Simulation summary

crystal	case	theory	result
second transition state in the aqueous cleavage of the Si-H bond of Si(SiH3)(CH3)(OH)-H (a cluster model of silicon with carbon) by HF	3 further explicit waters, etchant at 1 mol/L, associative path; at this point: Si-H breaks and H transfer	ωB97M-V/SMD//B3LYP-D4	WBI of the Si–H bond to the leaving group 0.39; intrinsic atomic orbital (IAO) charge on the Si center 1.31 e; IAO charge on the leaving H -0.30 e
second transition state in the aqueous cleavage of the Si-H bond of SiHF2-H by HF2⁻	3 further explicit waters, etchant at 1 mol/L, associative path; at this point: Si-F forms and H transfer	ωB97M-V/SMD//B3LYP-D4	WBI of the Si–H bond to the leaving group 0.79; intrinsic atomic orbital (IAO) charge on the Si center 1.49 e; IAO charge on the leaving H -0.29 e; Wiberg index of the developing Si···F bond 0.20